[HSE06 on r2SCAN geometries] InGaZnO4 (amorphous, quench rate = 270 K/ps), O atom (bonded to 1 In and 3 Ga; to 1 In and 2 Ga without the defect; 3.15 Å from the defect) at an O vacancy (charge +2; the missing O was bonded to 1 In, 2 Ga and 1 Zn; nearest metals Ga at 2.1 Å, In at 2.2 Å, Ga at 2.3 Å, Zn at 2.4 Å and Ga at 3.6 Å) (remark: such values missed their lab check; a learned potential made the glass; the sign means little, as η is near 1): ¹⁷O QCC (C_Q) = -2.69 MHz
[r²SCAN] amorphous In-Ga oxide (In:Ga = 1:1), O atom (bonded to 2 In and 1 Ga at 1.80 to 2.22 Å), defect-free, quenched sample 1 (remark: such values missed their lab check; a learned potential made the glass): ¹⁷O QCC (C_Q) = 3.86 MHz, quadrupolar asymmetry = 0.65